{"compound": "clean W(110) vs. a-Si3N4 bearing 4.3 NH2/nm² and 4.3 NH/nm²", "system": "initial uptake of tetraisopropoxohafnium with no inhibitor, precursor partial pressure 10 Pa", "method": "transition-state theory on rev-vdW-DF2//r2SCAN+rVV10 (no better than guessing on published processes)", "remark": "this method missed its lab check on sticking probabilities; first steps on ideal surfaces, not a film's selectivity; one patch of a glass that a learned potential made; the slab has a lower form; this approach missed its lab check on selectivity; uptake on W(110) may be too high", "log10 of the ratio of the uptake rate on W(110) to that on Si3N4 at 150 °C": 0.1, "log10 of the ratio of the uptake rate on W(110) to that on Si3N4 at 250 °C": 1.6, "log10 of the ratio of the uptake rate on W(110) to that on Si3N4 at 350 °C": 2.9}